Compound, Symmetry, Functional, Result
HgInIBr4, No. 12, r2SCAN+rVV10, average Bader volume per Hg atom 25.4 Å^3; average Bader volume per In atom 19.0 Å^3; average Bader volume per I atom 47.4 Å^3; average Bader volume per Br atom 40.1 Å^3
La5Ru2Sb, No. 140, r²SCAN, average Bader volume per La atom 25.9 Å^3; average Bader volume per Ru atom 28.9 Å^3; average Bader volume per Sb atom 41.7 Å^3
Rb2La2PaSe6, C2/m, r2SCAN+rVV10, average Bader volume per Rb atom 29.9 Å^3; average Bader volume per La atom 22.4 Å^3; average Bader volume per Pa atom 21.6 Å^3; average Bader volume per Se atom 41.1 Å^3
FeNi6Pd, P4/mmm, r²SCAN, average Bader volume per Fe atom 10.1 Å^3; average Bader volume per Ni atom 10.9 Å^3; average Bader volume per Pd atom 14.6 Å^3
Ca11Fe2N10, No. 8, r²SCAN, average Bader volume per Ca atom 14.1 Å^3; average Bader volume per Fe atom 16.5 Å^3; average Bader volume per N atom 21.3 Å^3
CaIrSb2, P4/nmm, r²SCAN, average Bader volume per Ca atom 13.8 Å^3; average Bader volume per Ir atom 22.5 Å^3; average Bader volume per Sb atom 29.2 Å^3
GdAg2CrO4, No. 164, r2SCAN+U, average Bader volume per Ag atom 21.2 Å^3; average Bader volume per Gd atom 13.6 Å^3; average Bader volume per Cr atom 9.2 Å^3; average Bader volume per O atom 12.9 Å^3
SrPt2Zn2, No. 139, r²SCAN, average Bader volume per Sr atom 17.9 Å^3; average Bader volume per Pt atom 23.5 Å^3; average Bader volume per Zn atom 15.4 Å^3
ScMgAg4, C2/m, r²SCAN, average Bader volume per Sc atom 11.4 Å^3; average Bader volume per Mg atom 6.2 Å^3; average Bader volume per Ag atom 22.9 Å^3
La2Ni9Al, No. 65, r²SCAN, average Bader volume per La atom 19.4 Å^3; average Bader volume per Ni atom 13.9 Å^3; average Bader volume per Al atom 7.7 Å^3
Y3Zn2In3, No. 63, r²SCAN, average Bader volume per Y atom 18.3 Å^3; average Bader volume per Zn atom 22.1 Å^3; average Bader volume per In atom 30.6 Å^3
C12H20CuN10O6, No. 2, r2SCAN+rVV10, average Bader volume per Cu atom 10.2 Å^3; average Bader volume per C atom 8.7 Å^3; average Bader volume per O atom 15.5 Å^3; average Bader volume per N atom 11.4 Å^3; average Bader volume per H atom 5.0 Å^3
NaHoP4O12, No. 14, r²SCAN, average Bader volume per Na atom 8.9 Å^3; average Bader volume per Ho atom 12.8 Å^3; average Bader volume per P atom 2.8 Å^3; average Bader volume per O atom 15.6 Å^3
Rb2CuMnBr6, I4/mmm, r2SCAN+U+rVV10, average Bader volume per Rb atom 28.3 Å^3; average Bader volume per Cu atom 11.9 Å^3; average Bader volume per Mn atom 11.7 Å^3; average Bader volume per Br atom 34.5 Å^3
LaPdCu2Ga2, No. 65, r²SCAN, average Bader volume per La atom 21.9 Å^3; average Bader volume per Pd atom 20.9 Å^3; average Bader volume per Cu atom 15.2 Å^3; average Bader volume per Ga atom 15.2 Å^3
Zr2Zn7, R-3m, r²SCAN, average Bader volume per Zr atom 16.8 Å^3; average Bader volume per Zn atom 15.4 Å^3
ZrRu6P4, No. 187, r²SCAN, average Bader volume per Zr atom 13.2 Å^3; average Bader volume per Ru atom 14.2 Å^3; average Bader volume per P atom 12.9 Å^3
Mg2Pd3As2, No. 12, r²SCAN, average Bader volume per Mg atom 6.1 Å^3; average Bader volume per Pd atom 20.6 Å^3; average Bader volume per As atom 22.4 Å^3
HfIrPd2, No. 123, r²SCAN, average Bader volume per Hf atom 11.8 Å^3; average Bader volume per Ir atom 18.9 Å^3; average Bader volume per Pd atom 15.9 Å^3
AsSeCl, No. 14, r2SCAN+rVV10, average Bader volume per As atom 19.2 Å^3; average Bader volume per Se atom 28.8 Å^3; average Bader volume per Cl atom 29.9 Å^3
Mg6AgGa5, No. 65, r²SCAN, average Bader volume per Mg atom 6.6 Å^3; average Bader volume per Ag atom 30.4 Å^3; average Bader volume per Ga atom 30.0 Å^3
Ca2PdPt3Al4, No. 115, r²SCAN, average Bader volume per Ca atom 13.6 Å^3; average Bader volume per Pd atom 24.7 Å^3; average Bader volume per Pt atom 35.0 Å^3; average Bader volume per Al atom 7.6 Å^3
Cu3SbSe4, Pmn21, r²SCAN, average Bader volume per Cu atom 15.1 Å^3; average Bader volume per Sb atom 24.1 Å^3; average Bader volume per Se atom 27.8 Å^3
ThPtAl, P-62m, r²SCAN, average Bader volume per Th atom 21.8 Å^3; average Bader volume per Pt atom 30.3 Å^3; average Bader volume per Al atom 12.0 Å^3
Y2HfSi2, No. 127, r²SCAN, average Bader volume per Y atom 16.2 Å^3; average Bader volume per Hf atom 23.6 Å^3; average Bader volume per Si atom 26.8 Å^3
Co2NbGa, No. 194, r²SCAN, average Bader volume per Co atom 13.3 Å^3; average Bader volume per Nb atom 13.9 Å^3; average Bader volume per Ga atom 13.8 Å^3
V2FeCo9, No. 123, r²SCAN, average Bader volume per V atom 9.1 Å^3; average Bader volume per Fe atom 10.4 Å^3; average Bader volume per Co atom 11.5 Å^3
MgCdTe2, No. 31, r2SCAN+rVV10, average Bader volume per Mg atom 7.6 Å^3; average Bader volume per Cd atom 24.3 Å^3; average Bader volume per Te atom 52.0 Å^3
ZrTi2Ni6, No. 2, r²SCAN, average Bader volume per Zr atom 12.7 Å^3; average Bader volume per Ti atom 9.5 Å^3; average Bader volume per Ni atom 14.0 Å^3
Ba2MgRh2, No. 71, r²SCAN, average Bader volume per Ba atom 27.7 Å^3; average Bader volume per Mg atom 9.5 Å^3; average Bader volume per Rh atom 32.3 Å^3
Na2LaAcSe4, No. 10, r2SCAN+rVV10, average Bader volume per Na atom 10.1 Å^3; average Bader volume per La atom 22.2 Å^3; average Bader volume per Ac atom 25.4 Å^3; average Bader volume per Se atom 41.1 Å^3
CaMg2In9, No. 123, r²SCAN, average Bader volume per Ca atom 14.6 Å^3; average Bader volume per Mg atom 8.3 Å^3; average Bader volume per In atom 29.6 Å^3